Calculated properties

formula; symmetry; system; method; result; measured
MoB2O6; P1; (001) surface; DFT-r2SCAN; surface formation energy 0.46 J/m^2; -
rhombohedral AlV8N9; R-3m; -; DFT-r2SCAN; formation enthalpy -1.35 eV atom⁻¹; -
orthorhombic La2CoSb3; Pnma; -; r2SCAN+rVV10; "largest site-resolved magnetic moment 1.72 Bohr magnetons; magnetization 0.00 T; modulus of the electron spin polarization P(E_F) 0.00 %; energy of the lowest non-ferromagnetic order relative to the ferromagnetic state -29 meV per magnetic atom"; -
rutile (TiO2); -; -; DFT-r2SCAN; bulk modulus K 235 GPa; bulk modulus = 215.5 GPa (rutile, adiabatic, ultrasonic)
tetragonal LiPN2; P41212; -; DFT-HSE06; calculated energy band gap 5.84 eV; -
rock-salt PbSe; Fm-3m; (110) surface; r2SCAN+rVV10; surface formation energy 0.48 J/m^2; -
orthorhombic Li5NbO4; Pmmn; -; DFT-r2SCAN; "mass density 2.99 g/cm^3; energy relative to the most stable decomposition products 334 meV per atom; E_coh per atom 4.47 eV atom⁻¹"; -
Hf2VN4; Fd-3m; -; DFT-r2SCAN; calculated energy band gap 0.00 eV; -